DFT results

We ran DFT-r2SCAN on orthorhombic ZrPb (space group Cmcm, #63) (remark: doubtful) and found that its mean Fermi velocity ⟨vF⟩ is 3.342 10⁵ m/s.

When hexagonal CrS (chromium monosulfide) (space group P6_3/mmc, #194) is calculated with LDA (VWN) (remark: not the ground state; doubtful), the mean Fermi velocity ⟨vF⟩ is 3.192 10⁵ m/s.

When cubic InZn2Sn (space group Fm-3m, #225) is calculated with MS-PBEl (remark: doubtful), the mean Fermi velocity ⟨vF⟩ is 10.38 10⁵ m/s.

We ran TM on orthorhombic ScInSnAl (space group Pmmm, #47) (remark: doubtful) and found that its mean Fermi velocity ⟨vF⟩ is 6.033 10⁵ m/s.

When HfNbC2 (space group R-3m) (+3% biaxial strain in the (11-20) plane, other dimensions held) is calculated with MGGAC, the mean Fermi velocity ⟨vF⟩ is 6.387 10⁵ m/s.

We ran AM05 on Sc2RuPd (space group P4/mmm) (on the lattice of Sc2RuNi) (remark: doubtful) and found that its mean Fermi velocity ⟨vF⟩ is 4.777 10⁵ m/s.

When hcp Ba (space group P63/mmc) (started as hcp) is calculated with OFR2 (remark: doubtful), the mean Fermi velocity ⟨vF⟩ is 2.323 10⁵ m/s.

When tetragonal Nb2PtNi (space group P4/mmm, #123) is calculated with optB88-vdW (remark: doubtful), the mean Fermi velocity ⟨vF⟩ is 4.430 10⁵ m/s.